Simulation summary

With GFN1-xTB (tight binding), we obtain for InAsAl2P4 [P3m1] (remark: without LO-TO splitting) a highest phonon wavenumber at q = 0 (without LO–TO splitting) of 380 cm-1.
With DFT (PBE), we obtain for rutile SnO2 (+2% biaxial strain in the (001) plane, other dimensions held) (remark: doubtful) an E(ε) − E(0) of 9.599 meV atom⁻¹.
Calculations on NaSr2CBr [P4mm] with DFT (PBEsol) (remark: doubtful: it includes the strain energy of another functional's geometry) yield a ΔEf of -0.21 eV/atom.
Calculations on Mg2PBr [P-6m2] with SevenNet-0 (machine-learned potential) yield an average volume per atom of 24.7 Å³ per atom.
Calculations on WReSeTe3 [P3m1] with rSCAN (remark: doubtful: it includes the strain energy of another functional's geometry) yield a ΔEf of -0.02 eV/atom.
With DFT (PBE), we obtain for NaGa4 [I4/mmm] (-1.2% biaxial strain in the (001) plane) a lowest zone-centre optic mode frequency (negative when imaginary) of 64.89 cm-1.
Calculations on C11b TaNi2 with DFT (PBE) yield a lowest zone-centre optic mode frequency (negative when imaginary) of 168.0 cm-1.
Calculations on a sheet of GaS (+3% uniaxial strain in its plane, at right angles to a shortest lattice vector) with DFT (PBE) yield a mean NN distance of 2.376 Å, a thickness d from the bottommost to the topmost atom of 4.629 Å, a shortest bond length from S to its first coordination sphere of 2.376 Å, a longest S bond length in the first coordination shell of 2.399 Å and a lateral strain ε_lat (in-plane) of -0.635 %.